Simulation summary

Formula	Symmetry	Case	Functional	Remark	Result
tetragonal TiNbV	P4/nmm, #129	neutral vanadium monovacancy, 24-atom cell, from the pure elements	DFT (PBEsol)	-	ΔEf 2.37 eV
tetragonal Sr2Pt4PdGa3	P-4m2, #115	neutral Sr monovacancy, 30-atom cell	DFT (r2SCAN)	-	average DOS within approximately ±0.4 eV of the Fermi level 0.380 states/eV per atom
V3PO7	-	(11-20)-oriented slab, about 8 Å thick (on the ordered crystal's own axes)	HISS	-	magnetic moment 0.55 Bohr magnetons per atom
antifluorite dilithium oxide	-	Mo replacing Li, 1 in 32	DFT (PBEsol)	doubtful: two programs disagree under PBEsol	highest spin moment of any atom 2.205 Bohr magnetons
Cu7In6	R-3m	-	DFT (PBEsol)	-	lowest zone-centre optic mode frequency (negative when imaginary) 21.84 cm^-1
tetragonal Sc5Ru4Au(101) surface	P4/mmm, #123	9.4 Å film	DFT (r2SCAN)	-	average DOS within approximately ±0.2 eV of the Fermi level 0.714 states/eV per atom
orthorhombic V5InB2	Immm, #71	-	vdW-DF2	-	average DOS within approximately ±0.4 eV of the Fermi level 0.685 states/eV per atom
monoclinic MnNb2S6	C2/m, #12	nanosheet, 2 layers	rVV10	not the ground state	average DOS within approximately ±0.2 eV of the Fermi level 0.315 states/eV per atom; spin polarisation in the vicinity of the Fermi level -51.04 %; highest spin moment of any atom 2.859 Bohr magnetons